B1 magnesium oxide, Fe_Mg defect, charge -1, spin 3/2, about D2h symmetry, nucleus: Mg with 6 O at 2.00 to 2.11 Å, 4.22 Å from the atom with the most spin, mean of 4 alike by DD-PBE0 on HSE06 geometries (remark: the isotropic part lacks core polarization) => isotropic hyperfine constant a(²⁵Mg) -0.67 MHz, anisotropic ²⁵Mg hyperfine coupling constant b (A∥ = a + 2b) -0.10 MHz
corundum (alumina), C_O-Mg_Al complex, lowest-energy structure taken separately for each charge by HSE06 (remark: not checked against measurements) => (0/-) thermodynamic transition level above the valence band edge 3.38 eV, d(ET − EV)/dp, 0/-1 level 4 meV/GPa, ∂(E_CBM − ε(0/-1))/∂P 47 meV/GPa